Calculations on Mg3Ir2P2 in Cmcm with the Boltzmann equation for a metal (on r²SCAN's electron-phonon coupling, with PBEsol's spin-orbit correction) yield an electron λ_mfp (300 K, r2SCAN, any SOC correction applied) of 5.1 nm, a phonon-limited electrical resistivity at 300 K of 103.47 μΩ·cm, a r2SCAN square-wire resistivity ρ (w = 8 nm, T = 300 K, any SOC correction included) of 76.6 μΩ·cm, a Drude relaxation time at 300 K (r2SCAN, with any spin-orbit correction) of 12.6 fs, a resistivity anisotropy ρ_max/ρ_min (r2SCAN, with any spin-orbit correction) of 3.88 and an electrical resistivity due to phonon scattering at 300 K in the direction of highest conductivity (r²SCAN plus any spin-orbit coupling correction) of 56.93 μΩ·cm.
With the Boltzmann equation for a metal (on r²SCAN's electron-phonon coupling, with PBEsol's spin-orbit correction), we obtain for Ta3NbC in C2/m, No. 12 an electron λ_mfp (300 K, r2SCAN, any SOC correction applied) of 5.1 nm, a r2SCAN electron-phonon resistivity at 300 K, SOC-corrected where applicable of 22.41 μΩ·cm, a r2SCAN square-wire resistivity ρ (w = 8 nm, T = 300 K, any SOC correction included) of 16.8 μΩ·cm, a Drude relaxation time at 300 K (r2SCAN, with any spin-orbit correction) of 9.1 fs, a maximum-to-minimum directional resistivity ratio of 5.89 and a phonon-limited electrical resistivity at 300 K in the lowest-resistivity direction of 12.05 μΩ·cm.
With the Boltzmann equation for a metal (on r²SCAN's electron-phonon coupling, with PBEsol's spin-orbit correction), we obtain for rock-salt yttrium antimonide in Fm-3m, No. 225 an electron λ_mfp (300 K, r2SCAN, any SOC correction applied) of 28.1 nm, a r2SCAN electron-phonon resistivity at 300 K, SOC-corrected where applicable of 27.79 μΩ·cm, a r2SCAN square-wire resistivity ρ (w = 8 nm, T = 300 K, any SOC correction included) of 104.6 μΩ·cm, a Drude relaxation time at 300 K (r2SCAN, with any spin-orbit correction) of 41.8 fs, a resistivity anisotropy ρ_max/ρ_min (r2SCAN, with any spin-orbit correction) of 1.00 and an electrical resistivity due to phonon scattering at 300 K in the direction of highest conductivity (r²SCAN plus any spin-orbit coupling correction) of 27.79 μΩ·cm.
With the Boltzmann equation for a metal (on r²SCAN's electron-phonon coupling, with PBEsol's spin-orbit correction), we obtain for Y2HfN3 in P-3m1, No. 164 an electron λ_mfp (300 K, r2SCAN, any SOC correction applied) of 10.7 nm, a r2SCAN electron-phonon resistivity at 300 K, SOC-corrected where applicable of 15.70 μΩ·cm, a r2SCAN square-wire resistivity ρ (w = 8 nm, T = 300 K, any SOC correction included) of 33.0 μΩ·cm, a Drude relaxation time at 300 K (r2SCAN, with any spin-orbit correction) of 11.6 fs, a resistivity anisotropy ρ_max/ρ_min (r2SCAN, with any spin-orbit correction) of 1.28 and an electrical resistivity due to phonon scattering at 300 K in the direction of highest conductivity (r²SCAN plus any spin-orbit coupling correction) of 14.56 μΩ·cm.
Calculations on B2 IrAl with the Boltzmann equation for a metal (on r²SCAN's electron-phonon coupling, with PBEsol's spin-orbit correction) yield an electron λ_mfp (300 K, r2SCAN, any SOC correction applied) of 95.0 nm, a phonon-limited electrical resistivity at 300 K of 4.50 μΩ·cm, a r2SCAN square-wire resistivity ρ (w = 8 nm, T = 300 K, any SOC correction included) of 42.1 μΩ·cm, a Drude relaxation time at 300 K (r2SCAN, with any spin-orbit correction) of 68.9 fs, a resistivity anisotropy ρ_max/ρ_min (r2SCAN, with any spin-orbit correction) of 1.00 and an electrical resistivity due to phonon scattering at 300 K in the direction of highest conductivity (r²SCAN plus any spin-orbit coupling correction) of 4.50 μΩ·cm.
With phonons alone in r²SCAN, at 300 K, we obtain for BaCu2Ge in Pmmn, No. 59 an electron λ_mfp (300 K, r2SCAN, any SOC correction applied) of 11.3 nm and a r2SCAN electron-phonon resistivity at 300 K, SOC-corrected where applicable of 33.84 μΩ·cm.
Calculations on Ag8Cd in I4/mmm, No. 139 with phonons alone in r²SCAN, at 300 K yield an electron λ_mfp (300 K, r2SCAN, any SOC correction applied) of 36.0 nm and a r2SCAN electron-phonon resistivity at 300 K, SOC-corrected where applicable of 2.61 μΩ·cm.
With the Boltzmann equation for a metal (on r²SCAN's electron-phonon coupling, with PBEsol's spin-orbit correction), we obtain for Hf4Al3 in P6/mmm an electron λ_mfp (300 K, r2SCAN, any SOC correction applied) of 11.8 nm, a r2SCAN electron-phonon resistivity at 300 K, SOC-corrected where applicable of 22.06 μΩ·cm, a r2SCAN square-wire resistivity ρ (w = 8 nm, T = 300 K, any SOC correction included) of 18.3 μΩ·cm, a Drude relaxation time at 300 K (r2SCAN, with any spin-orbit correction) of 19.3 fs, a maximum-to-minimum directional resistivity ratio of 2.71 and a phonon-limited electrical resistivity at 300 K in the lowest-resistivity direction of 12.79 μΩ·cm.
Calculations on TiNbTc2 in Fm-3m, No. 225 with phonons alone in r²SCAN, at 300 K yield an electron λ_mfp (300 K, r2SCAN, any SOC correction applied) of 8.9 nm and a phonon-limited electrical resistivity at 300 K of 10.10 μΩ·cm.
With phonons alone in r²SCAN, at 300 K, we obtain for Pd3Ag4 in Immm, No. 71 an electron λ_mfp (300 K, r2SCAN, any SOC correction applied) of 57.2 nm and a phonon-limited electrical resistivity at 300 K of 2.43 μΩ·cm.
With phonons alone in r²SCAN, at 300 K, we obtain for Sc2GaGe in Amm2, No. 38 an electron λ_mfp (300 K, r2SCAN, any SOC correction applied) of 6.1 nm and a r2SCAN electron-phonon resistivity at 300 K, SOC-corrected where applicable of 27.70 μΩ·cm.
With phonons alone in r²SCAN, at 300 K, we obtain for Dy4P3 in R-3m, No. 166 an electron λ_mfp (300 K, r2SCAN, any SOC correction applied) of 14.6 nm and a phonon-limited electrical resistivity at 300 K of 28.47 μΩ·cm.
With phonons alone in r²SCAN, at 300 K, we obtain for Zr3O in R32, No. 155 an electron λ_mfp (300 K, r2SCAN, any SOC correction applied) of 4.6 nm and a r2SCAN electron-phonon resistivity at 300 K, SOC-corrected where applicable of 101.79 μΩ·cm.
With the Boltzmann equation for a metal (on r²SCAN's electron-phonon coupling, with PBEsol's spin-orbit correction), we obtain for NbWB3 in Cmcm, No. 63 an electron λ_mfp (300 K, r2SCAN, any SOC correction applied) of 5.2 nm, a r2SCAN electron-phonon resistivity at 300 K, SOC-corrected where applicable of 21.35 μΩ·cm, a r2SCAN square-wire resistivity ρ (w = 8 nm, T = 300 K, any SOC correction included) of 22.3 μΩ·cm, a τ_Drude(300 K) of 7.28 fs, a resistivity anisotropy ρ_max/ρ_min (r2SCAN, with any spin-orbit correction) of 2.84 and an electrical resistivity due to phonon scattering at 300 K in the direction of highest conductivity (r²SCAN plus any spin-orbit coupling correction) of 14.75 μΩ·cm.
Calculations on gamma-TiH in P42/mmc with phonons alone in r²SCAN, at 300 K yield an electron λ_mfp (300 K, r2SCAN, any SOC correction applied) of 5.1 nm and a r2SCAN electron-phonon resistivity at 300 K, SOC-corrected where applicable of 30.86 μΩ·cm.
Calculations on Sc2WC2 in C2/c, No. 15 with the Boltzmann equation for a metal (on r²SCAN's electron-phonon coupling, with PBEsol's spin-orbit correction) yield an electron λ_mfp (300 K, r2SCAN, any SOC correction applied) of 6.1 nm, a phonon-limited electrical resistivity at 300 K of 36.29 μΩ·cm, a r2SCAN square-wire resistivity ρ (w = 8 nm, T = 300 K, any SOC correction included) of 54.7 μΩ·cm, a Drude relaxation time at 300 K (r2SCAN, with any spin-orbit correction) of 15.7 fs, a resistivity anisotropy ρ_max/ρ_min (r2SCAN, with any spin-orbit correction) of 1.38 and an electrical resistivity due to phonon scattering at 300 K in the direction of highest conductivity (r²SCAN plus any spin-orbit coupling correction) of 30.25 μΩ·cm.